DFT results

crystal & space group & system & functional & remark & isotropic component of the germanium-73 hyperfine tensor [MHz] & anisotropic ⁷³Ge hyperfine coupling constant b (A∥ = a + 2b) [MHz] \\
\hline
diamond-cubic Ge & Fd-3m & Si on Ge's site next to interstitial H, at the measured lattice, charge 0, spin 1/2, about C3v symmetry, nucleus: Ge with 4 Ge at 2.44 to 2.45 Å, 7.66 Å from the atom with the most spin, mean of 3 alike & r2SCAN on HSE06 geometries & this charge is never the stable one; probably depends on the cell's size; the isotropic part lacks core polarization & -8.75 & -0.16 \\
argutite (germania) & - & Au_Ge defect, charge -1, spin 1, about D2h symmetry, nucleus: Ge with 6 O at 1.84 to 1.91 Å, 3.44 Å from the atom with the most spin, mean of 4 alike & r2SCAN on HSE06 geometries & the isotropic part lacks core polarization & -0.77 & -0.12 \\
zincblende Si0.5Ge0.5 & - & interstitial vanadium, an ordered alloy, charge +1, spin 2, about Td symmetry, nucleus: Ge with 4 Si at 2.40 Å, 6.21 Å from the atom with the most spin, mean of 24 alike & r2SCAN on HSE06 geometries & the ground state is unsure; a mean over unlike nuclei or directions; the isotropic part lacks core polarization & -0.73 & -0.05 \\